DFT results

Crystal; Case; Functional; Remark; Average magnitude of the ¹¹⁵In quadrupole coupling constant C_Q (mean of 8 melt-quenched structures) [MHz]; Smallest site-averaged ¹¹⁵In C_Q magnitude among 8 quenched models [MHz]; Mean absolute ¹¹⁵In quadrupolar coupling constant C_Q (maximum of 8 quenched samples) [MHz]; Scatter (1σ) of the mean size of the quadrupole coupling C_Q of ¹¹⁵In (over 8 quenched samples) [MHz]
low-density amorphous InGaZnO4 (5.24 g/cm³); defect-free; r2SCAN with semicore states; "such values missed their lab check, which had only other elements; a learned potential made the glass"; 237; 225; 249; 8